Simulation summary

formula  symmetry  functional  remark  mixing enthalpy with respect to C2/m Hf2ZrSnSe8 and C2/m Hf2ZrSnS8 [meV/atom]
SnZrHf2Se2S6  Cm  HSE06  doubtful: it includes the strain energy of another functional's geometry  2.790